Computed values

We ran DFT (PBEsol) on CsMg4PAs2 [P4/mmm] (remark: doubtful) and found that its relative permittivity εr (electronic contribution, averaged over directions) is 7.439 and its static refractive index n(0) averaged over directions is 2.728. We ran optB88-vdW on Nb2Ag [C2/m] and found that its DOS within ~0.4 eV of EF is 0.700 states/eV per atom. We ran DFT (r2SCAN) on Ca2La2AlGa3Si4 [Cm] and found that its average distance between Al and its 3 nearest neighbours is 2.403 Å and its average distance between Ga and its 3 nearest neighbours is 2.410 Å. We ran DFT (LDA) on NbS [P-6m2] and found that its lowest zone-center optical phonon frequency (negative if imaginary) is 369.6 cm⁻¹. When ordered Mg0.5Cd0.5S [P3m1] is calculated with r2SCAN+SOC, the calculated Eg is 2.5 eV. When Cs4ZnP2 [R-3m] (biaxial ε∥ = +1.6%, (0001) plane) is calculated with HISS+SOC, the calculated Eg is 1.6 eV. We ran PET-MAD-S 1.6 (machine-learned potential) on RbLaSTe [R3m] and found that its elastic stiffness c44 is 19.66 GPa, its Poisson's ratio (Hill) is 0.246, its polycrystalline P-wave velocity is 3.587 km/s, its S-wave velocity of the polycrystalline material is 2.081 km/s and its Debye temperature from elastic constants is 209.5 K. We ran DFT (LDA) on Ba2ZrSnO6 [I4/m] and found that its volume per atom is 14 Å³/atom.